DFT results

When LaScS₃ in Pnma is calculated with DFT (PBE), the shear elastic modulus is 34.5 GPa and the E is 89 GPa.
When NbS in P-6m2 is calculated with DFT (r2SCAN), the shear elastic modulus is 106 GPa and the E is 267 GPa.
We ran DFT (r2SCAN) on YMgAu in P-62m and found that its shear elastic modulus is 24 GPa and its E is 66 GPa.
We ran DFT (r2SCAN) on Cs₆AuBiF₂ in Fm-3m and found that its shear elastic modulus is 9 GPa and its E is 22 GPa.
We ran DFT (PBE) on IrCuB in Fddd and found that its shear elastic modulus is 58 GPa and its E is 158 GPa.
We ran DFT (PBE) on Lu3Ir7B2 in R-3m (no spin) and found that its shear elastic modulus is 78 GPa and its E is 209 GPa.
When NiSiO₃ in R-3 is calculated with DFT (r2SCAN), the shear elastic modulus is 130.3 GPa and the E is 332 GPa.
When La₂GeTe in P6₃/mmc is calculated with DFT (r2SCAN), the shear elastic modulus is 32 GPa and the E is 80 GPa.
When GdH2 in Fm-3m is calculated with DFT (r2SCAN), the shear elastic modulus is 51 GPa and the E is 127 GPa.
When Pd₆GeSi₂ in P-62m is calculated with DFT (r2SCAN), the shear elastic modulus is 41 GPa and the E is 113 GPa.
We ran DFT (r2SCAN) on CrB3C in Pmn21 and found that its shear elastic modulus is 203.2 GPa and its E is 493 GPa.
We ran DFT (r2SCAN) on Hf3Co4Si4 in Immm and found that its shear elastic modulus is 123 GPa and its E is 304 GPa.
When V₂Ru in I4/mmm is calculated with DFT (r2SCAN), the shear elastic modulus is 113 GPa and the E is 296 GPa.
When TaCo2Al5 in I4/mmm is calculated with DFT (r2SCAN), the shear elastic modulus is 117.3 GPa and the E is 283 GPa.
When V₄PdP₅ in P6₃/mmc is calculated with DFT (r2SCAN), the shear elastic modulus is 89.9 GPa and the E is 220 GPa.
When Zr₂RuCd in Fm-3m is calculated with DFT (r2SCAN), the shear elastic modulus is 24 GPa and the E is 67 GPa.
We ran r²SCAN+rVV10 on perovskite BiRhO₃ and found that its shear elastic modulus is 70 GPa and its E is 189 GPa.
When ZnCN₂ in P3₁21 is calculated with r²SCAN+rVV10, the shear elastic modulus is 22 GPa and the E is 61 GPa.
When ScNi₂Ga in P6₃/mmc is calculated with DFT (PBE), the shear elastic modulus is 43.8 GPa and the E is 117 GPa.
When K2HgI4 in Fd-3m is calculated with r²SCAN+rVV10, the shear elastic modulus is 3 GPa and the E is 10 GPa.
When RbMn3CrO8 in P-3m1 is calculated with r²SCAN+rVV10, the shear elastic modulus is 31 GPa and the E is 79 GPa.
When TiNi₃ in P6₃/mmc is calculated with DFT (r2SCAN), the shear elastic modulus is 94 GPa and the E is 246 GPa.
We ran DFT (r2SCAN) on LaRh₂P₂ in P4/nmm and found that its shear elastic modulus is 73 GPa and its E is 190 GPa.
When CsAg₃Se₂ in C2/m is calculated with r²SCAN+rVV10, the shear elastic modulus is 14 GPa and the E is 38 GPa.